WC gives a neutral O vacancy (next to 2 Ti and 1 V) in TiVO4 (space group Cmmm) (24-atom cell) a N(E) within ~0.4 eV of E_F of 0.461 states/eV per atom, a spin polarization ratio near the Fermi energy of 84.64 %, a cell spin magnetic moment of 5.916 μ_B and a maximum local spin moment of 1.353 μ_B. DFT-PBE gives neutral titanium on the tungsten site (Ti_W) in TiWAl6 intermetallic (space group P4/mmm, tetragonal) (calculated in a cell of 32 atoms) a N(E) within ~0.4 eV of E_F of 0.333 states/eV per atom. PW91 gives Nb substituting for Sn in SnSiGe2 (space group P63mc) (under +0.8% of biaxial strain in the (0001) plane (on the ordered crystal's own axes), 25% Nb) a N(E) within ~0.4 eV of E_F of 0.268 states/eV per atom. DFT-PBE gives neutral aluminum on the ruthenium site (Al_Ru) in RuRhAgAl intermetallic (space group F-43m, cubic) (calculated in a cell of 32 atoms) a N(E) within ~0.4 eV of E_F of 0.970 states/eV per atom. r2SCAN+SOC predicts that a neutral C vacancy in Zr2CN (space group Pmmm) (under +3% of biaxial strain in the (100) plane ({110} on the underlying cubic axes), 32-atom cell) has a N(E) within ~0.4 eV of E_F of 0.262 states/eV per atom. DFT (r2SCAN) predicts that La2Zn17 (space group R-3m) has a N(E) within ~0.4 eV of E_F of 0.253 states/eV per atom. WC predicts that a tungsten dopant on a molybdenum site (W_Mo) (site 1 of 2) in molybdenum mononitride (space group P63/mmc, hexagonal) (doped with 25% tungsten) has a N(E) within ~0.4 eV of E_F of 0.391 states/eV per atom. DFT-PBE predicts that ZrTi2N3 (space group P-3m1) has a N(E) within ~0.4 eV of E_F of 0.393 states/eV per atom.